DFT results

triclinic titanium aluminum oxide (TiAl7O12) (space group P1) by r²SCAN => theoretical band gap 0.93 eV
AgS2TaO7 (space group Cmcm) by rev-vdW-DF2 => theoretical band gap 2.28 eV